formula	symmetry	case	functional	remark	result
GaCd2AgO4	I-42m, No. 121	-	HSE06	doubtful	calculated smallest direct gap 1.256 eV
RhAg8	I4/mmm	neutral Ag vacancy (next to 11 Ag and 1 Rh), 27-atom cell, Rh-rich	r2SCAN	-	formation energy 1.1 eV
Mg2ZnSSe2	Cmc21	(100) surface, 12.3 Å film	HISS+SOC	-	electron affinity 3.0 eV
ordered Mg0.75Hg0.25S	Pmn2_1, No. 31	substitutional arsenic impurity at the sulfur site (site 1 of 3), sublattice concentration 1/16	r2SCAN	-	lattice constant a 8.202 Å; lattice constant b 7.051 Å; lattice constant c 6.574 Å; mean distance from the doped site to its 4 nearest neighbours 2.604 Å; change in volume per atom 1.267 %
La4Ba3O9	R3, No. 146	-	r2SCAN	-	volume 20 Å³/atom
AlLaGeO5	C2/c, No. 15	-	HISS	-	calculated widest gap near the Fermi level 6.572 eV; calculated gap between filled and empty levels 6.572 eV
Sn2HfBa3O9	P-3m1, No. 164	substitutional vanadium impurity at the tin site, sublattice concentration 1/6	r2SCAN	-	lattice constant a 5.833 Å; lattice constant c 7.150 Å; mean distance from the doped site to its 6 nearest neighbours 1.984 Å; change in volume per atom -1.427 %
AgCu3RbFr3	Fmmm, No. 69	-	HSE06	-	formation energy 0.4 eV/atom